First-principles data

SG4 predicts that Nb$_2$W in I4/mmm has a cell volume per atom of 16.8 Å^3/atom.

MACE-MPA-0 (machine-learned potential) predicts that the point defect $\mathrm{Cu_{Cr}}$ in CrWN$_2$ in Cm (sublattice concentration 1/8) has a ΔE$_{sub}$ of 1.24 eV.

HSE06 hybrid DFT gives the point defect $\mathrm{Zr_{Hf}}$ in Hf$_2$Ta$_2$AlC$_3$ in P6$_3$/mmc (doped with 25% zirconium) an electronic DOS in a window of about ±0.4 eV centered on the Fermi energy of 0.215 states/eV per atom.

WC predicts that Bi$_4$Si$_3$O$_{12}$ (bismuth orthosilicate) in I-43d (remark: doubtful: it includes the strain energy of another functional's geometry) has a heat of formation of -2.06 eV/atom.

r2SCAN meta-GGA predicts that Sr3Al2MoO9 in P-3m1 has a heat of formation of -3.07 eV/atom.

DFT-LDA predicts that Ba$_2$CuN$_2$ in I4/mmm (remark: doubtful: it includes the strain energy of another functional's geometry) has a heat of formation of -0.55 eV/atom.

PET-OMat-S (machine-learned potential) gives CsRbNiCl5 in Imm2 a G$_{Hill}$ of 4.53 GPa, an E$_{Hill}$ of 11.83 GPa, a highest Γ-point phonon frequency of the simulation cell of 339.6 cm-1, an enthalpy of mixing ΔH$_{mix}$ from the I4mm end members Cs$_2$NiCl$_5$ and Rb$_2$NiCl$_5$ of 3.483 meV atom⁻¹, a polycrystalline Poisson's ratio ν (Hill average) of 0.306 and a longitudinal sound velocity v$_l$ (polycrystalline) of 2.378 km/s.

DFT (PBEsol) gives a neutral Pd vacancy in RuPt4Pd in P4/mmm (54-atom cell) an electronic DOS in a window of about ±0.4 eV centered on the Fermi energy of 1.282 states/eV per atom.